Computed values

Ti8Al4CN3 [P-3m1]
functional: r2SCAN meta-GGA
density of states at the Fermi level: 0.45 per eV per atom

Sc2Ir6C [Fm-3m]
functional: r2SCAN meta-GGA
density of states at the Fermi level: 0.32 per eV per atom

SnNbSe2 [P-6m2]
functional: r2SCAN meta-GGA
density of states at the Fermi level: 0.31 per eV per atom

NiPtZn2 [P4/mmm]
functional: r2SCAN meta-GGA
density of states at the Fermi level: 0.29 per eV per atom